DFT results

At the r2SCAN+U level, triclinic Cu9Li6O32P8 [P-1] shows a bulk modulus of 74 GPa.
According to r²SCAN, the (311) surface of FeCo6 [C2/m] has a surface energy of 2.50 J/m2.
At the r²SCAN level, ZrWMo [Imma] shows an energy of formation of -0.13 eV/atom.
According to r²SCAN, antiperovskite Mn3NPt has a computed band gap of 0.00 eV.
According to r2SCAN+rVV10, orthorhombic SnTe4Zr [Cmc21] has a density of 6.23 g/cm³, an energy above competing phases of 5 meV/atom and a cohesive energy of 3.89 eV/atom.
At the r²SCAN level, LaTiRh [P4/nmm] shows a volume of 22.1 Å³/atom.
According to r²SCAN, the (112) facet of triclinic Hf3Lu4O12 [P-1] has an ionization energy of 6.30 eV.
At the r²SCAN level, Ba3Nb2O7 [I4/mmm] shows an energy of formation of -3.08 eV/atom.